DFT results

| Compound | Space group | Case | Theory | Remark | Result |
|---|---|---|---|---|---|
| gas-phase dissociation C2F5CH=CH2⁻ (much stretched) → CH2CHCF2CF2⁻ (as loosely held pieces) + F | - | parent molecule: 3,3,4,4,4-pentafluoro-1-butene | ωB97M-V//ωB97X-D3(BJ) | not checked against measurements; the ion is at best metastable; a dipole-bound anion wouldn't show in this basis | dissociation energy at 0 K 3.40 eV |
| PSG with a cation fraction P/(P + Si) of 1/9 (model Si32P4O74) | - | reaction P-O + H2 → P-H + H-O of one molecule with one P-O bond, at one 1.58 Å bond picked for a low transition state, with the attacked P bonded to 4 O, and the leaving O to 1 P and 1 Si at an angle of 143° to the bond | rev-vdW-DF2 on r2SCAN+rVV10 geometries | barely checked against measurements; the glass is a bond-switching model; probably about 0.2 eV too low, to judge by coupled cluster on molecules; the highest of 2 saddles; the H passes by way of another atom; a higher saddle may lie on the way | transition-state energy (relative to the free gas and the empty glass) 2.03 eV; activation barrier (from the molecule's lowest state beside the bond) 2.03 eV |
| beta-silicon nitride | - | P_Si, net spin 1 μB at charge 0 and 0 μB at charge -1, in a metastable form at charge 0 | HSE | one charge is never the lowest (negative U); it has rearranged away from the named sites; the carrier changes its orbital on the way; one vibration describes it poorly; such barriers missed their lab check, and real ones can be far lower | classical capture barrier from the configuration-coordinate curves (electron capture at charge 0) 0.00 eV; Marcus capture barrier (electron capture at charge 0) 0.00 eV; Marcus capture barrier (hole capture at charge -1) 0.07 eV |
| aqueous-phase oxidation of GeF3-H at the Ge-H bond by the HO2⁻ anion | - | 3 further explicit waters, etchant at 1 mol/L, multistep oxidation | ωB97M-V/C-PCM//B3LYP-D4 | this method missed its lab check | Gibbs energy of the reactant complex relative to the separated reactants (25 °C) 41.1 kJ/mol; Gibbs energy of the first intermediate relative to the separated reactants (adduct, 25 °C) -16.8 kJ/mol; Gibbs energy of the second transition state relative to the separated reactants (4 H transfers, 25 °C) -0.6 kJ/mol; Gibbs energy of the second intermediate relative to the separated reactants (adduct, 25 °C) -81.7 kJ/mol; Gibbs energy of the third transition state relative to the separated reactants (Ge-O forms, 25 °C) -72.2 kJ/mol; Gibbs energy of the third intermediate relative to the separated reactants (adduct, 25 °C) -76.4 kJ/mol |
| free-standing slab model of the anatase (I41/amd) TiO2 (100) surface containing 3 cation layers | - | bare | one-shot HSE06 on r2SCAN+rVV10 orbitals and geometries | not checked against measurements; it may have no barrier to the lower form; only metastable | surface energy (mean of both faces) 0.78 J/m2 |
| an extra Ir atom in amorphous Si3N4 | - | Fermi level at mid-gap | PBEsol on r2SCAN geometries | not checked against measurements; a learned potential made the glass; no lower charge was tried; the guest binds to a flaw of the glass in some cells; this method may prefer other sites | most stable charge state -1 e |
| amorphous InGaZnO4 with a low mass density of 4.75 g cm⁻³ | - | O atom (bonded to 2 In and 1 Ga; 3.87 Å from the defect) at an O vacancy holding two H (charge +2; as one H on metal and a hydroxyl; the missing O was bonded to 1 Ga and 2 Zn; nearest metals Ga at 1.8 Å, Zn at 2.5 Å, Zn at 2.8 Å, In at 3.1 Å and Ga at 3.7 Å) | r²SCAN | such values missed their lab check; a learned potential made the glass | quadrupole coupling C_Q of ¹⁷O -4.38 MHz; field-gradient asymmetry η 0.87 |
| bare TiN(100) surface | - | reaction Ru(dmbd)(CO)3 → Ru(CO)3* + dmbd* (Ru(dmbd)(CO)3 = tricarbonyl(2,3-dimethylbutadiene)ruthenium) at a full inhibitor layer of acetic acid (bound by AcOH → C2H3O2* + ½ H2; 5.6 per nm²), 1.78 nm² cell | r2SCAN+rVV10 | not checked against measurements; from a constrained structure, not a true saddle | transition-state energy (relative to the separated reactants) 3.85 eV; shift of the transition-state energy by the inhibitor (inhibited less uninhibited surface, each at its best site) 4.91 eV |
| silicon nitride wet-etch step in which water, aided by H3PO4, cleaves the Si-N bond of the model cluster Si(NH2)3-NHSi(NH2)3 in aqueous solution | - | 3 further explicit waters, etchant at 1 mol/L, associative path | r2SCAN-D4/SMD//B3LYP-D4 | this method missed its lab check | Gibbs energy of the fourth transition state relative to the separated reactants (Si-N breaks, 25 °C) -56.5 kJ/mol; Gibbs energy of the product complex relative to the separated reactants (25 °C) -128.4 kJ/mol |
| polar orthorhombic ZrO2 (space group Pca2_1) with 6.25% of the cations replaced by La and 3.12% by W | - | stress-free, one quasi-random Zr29La2WO64 cell, single domain, axis 1 the long one and 3 along the polarization as counted from fluorite | r2SCAN+rVV10 | not checked against measurements | piezoelectric constant d33 -3.5 pm/V; piezoelectric constant d31 -4.9 pm/V; piezoelectric constant d32 -2.6 pm/V; piezoelectric constant d15 -3.8 pm/V; piezoelectric constant d24 8.8 pm/V; piezoelectric constant d33,f of a clamped film (along c) -5.77 pm/V |
| Cu at the (11-22)[1-100] symmetric tilt grain boundary in hcp Ru | - | substituting for Ru, 4.23 solute atoms per nm² | r2SCAN + Landauer transport | this method missed its lab check on pure metals' clean boundaries; may not be converged | specific resistance added to the clean boundary's 0.195 fΩ m²; specific resistance 0.587 fΩ m²; mean electron reflection probability 49.6 %; Landauer conductance per area 0.8449 ×10¹⁵ S/m² |
| aqueous cleavage of the Si-N bond of SiCl(OH)2-NHSiH3 (a cluster model of nitride with leftover Cl) by F⁻ | - | 3 further explicit waters, etchant at 1 mol/L, associative path | ωB97M-V/C-PCM//B3LYP-D4 | this method missed its lab check | Gibbs energy of the reactant complex relative to the separated reactants (25 °C) 3.1 kJ/mol; Gibbs energy of the first transition state relative to the separated reactants (Si-F forms, 25 °C) 21.8 kJ/mol; Gibbs energy of the intermediate relative to the separated reactants (adduct, 25 °C) -22.6 kJ/mol; Gibbs energy of the second transition state relative to the separated reactants (Si-N breaks and 2 H transfers, 25 °C) 71.1 kJ/mol; Gibbs energy of the product complex relative to the separated reactants (25 °C) -39.7 kJ/mol |
| gaseous Si5H12 | - | name: neopentasilane | ωB97M-V//ωB97X-D3(BJ) | not checked against measurements | adiabatic electron affinity 0.21 eV; anion vertical detachment energy 1.42 eV |
| aqueous conversion of [CoF(OH)(H2O)4] (octahedral, quartet) to [CoF(OH)(H2O)3] (trigonal bipyramidal, quartet) | - | balanced by liquid water | LC-ωPBE-D3(BJ)/SMD//B3LYP-D4 with no outer waters | not checked against measurements | standard Gibbs energy change at 25 °C -9.0 kJ/mol |
| TaC | Fm-3m | Mn on Ta's site | r²SCAN | not checked against measurements | solution energy (against bulk Mn and bulk Ta) 1.88 eV |
| Mo(NH2)(PF3)2 on Mo/N-terminated β-Mo2N(001) | - | - | rev-vdW-DF2 | some starts fell apart, so it may be short-lived | net Bader charge on the adsorbate -0.75 e; work function change on adsorption (one adsorbate per 1.62 nm²) 0.12 eV; highest harmonic wavenumber of the adsorbate 3427 cm-1 |
| amorphous indium-gallium oxide (1:1 In:Ga) | - | O atom (bonded to 3 Ga at 1.86 to 1.94 Å), defect-free, quenched sample 1 | r2SCAN with semicore states | such values missed their lab check; a learned potential made the glass | quadrupole coupling C_Q of ¹⁷O 6.50 MHz |
| atomic F adsorbed on α-cristobalite SiO2(101) with 4.9 F per nm² | - | coverage 0.61 per nm² | r2SCAN+rVV10 | a bond of the surface opens | shortest bond from adsorbate F to surface Si 1.57 Å |
| P2(a) → 2 P(a) over Ir(111) | - | - | rev-vdW-DF2 | this method missed its lab check | activation barrier from the adsorbed reactant 0.04 eV |
| fluorinated (-111)-oriented slab of monoclinic HfO2 with 18.3 × 10¹⁴ fluorine atoms per cm² | - | reaction Hf* + 4 F* + pyridine(g) → Hf vacancy + HfF4(py)(g) (py = pyridine) at a top Hf atom (originally bonded to already come out onto the surface, 6.3 Å from its site, and has 6 F), in a rebuilt form of the surface, 1.31 nm² cell | r2SCAN+rVV10 | not checked against measurements; the surface has many rebuilt forms, and lower ones may exist; the surface is metastable, as it has a lower form | overall reaction energy per atom removed 1.65 eV |
| F atom transfer from adsorbed CCCHCCF2 to the Al-terminated θ-CuAl2(001) surface, leaving CCCHCCF* | - | - | RPBE//rev-vdW-DF2 | - | activation barrier from the adsorbed reactant 0.32 eV |
| solid Fe(C8H18N)2 (C8H18N has SMILES CC(C)(C)[N-]C(C)(C)C) | - | molecular crystal, space group P212121, 4 formula units per primitive cell | r2SCAN-D4//rev-vdW-DF2 | the same calculation in rev-vdW-DF2 missed its lab check on differences between like compounds; the crystal's structure is less sure, from a coarse mesh | static sublimation energy (no vibrations) 118.1 kJ/mol; sublimation enthalpy at 298 K (estimated as the static energy minus 2RT) 113.2 kJ/mol; D4 dispersion part of the static sublimation energy 71.6 kJ/mol |
| H-terminated Ge(100)-(2×1) (one H per dimer atom) | - | etch step (*Ge)2(*GeH)GeH + H2O(g) + H2O(g) → (*Ge)(*GeH)GeH(OH) + *GeH + H2O(g) (H2O breaking the Ge-Ge back bond, with a second H2O as the proton's relay), 1.28 nm² cell | r2SCAN+rVV10 | its k-points omit Γ, so the gap may be too wide | lowest unoccupied level of the slab (after the step, with any gaseous product gone, relative to vacuum) -3.84 eV |
| gas-phase reaction GaMe2I → GaMe2 + I | - | - | a collision-limit estimate on ωB97M(2)//PBE0-D3(BJ) | not checked against measurements | log10 of an upper bound on the high-pressure rate constant in s⁻¹ (200 °C) -20.4; log10 of an upper bound on the high-pressure rate constant in s⁻¹ (300 °C) -14.0; log10 of an upper bound on the high-pressure rate constant in s⁻¹ (400 °C) -9.4 |